Computed values

Compound & Space group & Theory & Frequency of the lowest Γ-point optical mode (negative values denote imaginary frequencies) [1/cm] \\
\hline
intermetallic WRhPtNi & No. 119 & DFT (PBEsol) & 134.7 \\
Ca4Sb2N & I4/mmm & PET-OMAD-S (machine-learned potential) & 75.79 \\
Hf2PtS3Se3 & Cm & MACE-MPA-0+D3(BJ) (machine-learned potential) & 44.58 \\
titanium molybdenum gallium carbide TiMo3Ga2C2 & No. 156 & DFT (PBEsol) & 86.02 \\